A neutral Ta monovacancy (V(Ta)) in K2TaNbO6 (Fm-3m) (40 atoms/cell) was studied in DFT (r2SCAN), where its total spin magnetic moment of the cell equals 4.996 μ_B and its largest single-site spin moment (m_max) equals 0.521 μ_B. The (110) surface of Mn2ZnAl (P4/mmm) (7.7 Å film) was studied in DFT-PBEsol (remark: doubtful: it includes the strain energy of another functional's geometry), where its E_surf equals 2.03 J m-2. Within DFT (r2SCAN), a neutral Kr interstitial in rhombohedral FeF3 (R-3c) (32-atom cell) (remark: not the ground state; doubtful) is found to have a total spin magnetic moment of the cell of 40 μ_B and a largest single-site spin moment (m_max) of 4.322 μ_B. Within DFT-PBE, Ga2AlBP4 (Pm) is found to have a calculated band gap of 0.72 eV. The (001) face of rutile SnO2 (P42/mnm) (8.0-Å-thick slab) was studied in DFT-PBEsol, where its IP equals 6.46 eV. In experiments on SnO2 (P42/mnm), the ionisation energy is 7.9 eV (valence band maximum relative to vacuum). Within DFT (r2SCAN), Al5CuNi4 (C2/m) is found to have a calculated band gap of 0.00 eV. Within DFT (r2SCAN), a (110) film of Co (about 8 Å thick, with Cu for the outermost Co) is found to have a D(E) averaged from about 0.2 eV below to about 0.2 eV above E_F of 0.817 states/eV per atom, a spin polarization around the Fermi energy of -57.26 % and a largest single-site spin moment (m_max) of 1.925 μ_B. The (110) face of FeNiB (Fmmm) (5.3-Å-thick slab) was studied in DFT-PBEsol, where its D(E) averaged from about 0.2 eV below to about 0.2 eV above E_F equals 0.766 states/eV per atom, its spin polarization around the Fermi energy equals -35.37 % and its largest single-site spin moment (m_max) equals 2.714 μ_B. Within DFT-PBE, a sheet of As4S3Se3 (remark: doubtful) is found to have a CBM depth below vacuum of 4.38 eV. The (110) surface of ZrPtGe (F-43m) (8.7 Å film) was studied in hybrid DFT (HSE06), where its calculated band gap equals 0.34 eV. Within DFT-PBE, Ga3AlAs2Sb2 (P3m1) is found to have a formation energy per atom of -0.24 eV per atom. Si3Ge2Sn (P3m1) was studied in DFT-PBE, where its G_Hill equals 43.68 GPa, its Young's modulus E in the Hill approximation equals 107.2 GPa, its C11 equals 125.0 GPa, its C12 equals 37.29 GPa, its C13 equals 29.92 GPa and its C33 equals 145.3 GPa.